Within DFT-PBEsol, MnZn$_3$N (space group P4/mmm) is found to have an electronic DOS in a window of about ±0.4 eV centered on the Fermi energy of 0.412 states/eV per atom, a spin polarisation near the Fermi level of -24.24 %, a maximum phonon frequency at Γ (simulation cell) of 684.4 1/cm and a max. atomic spin moment m$_s$ of 2.632 μB.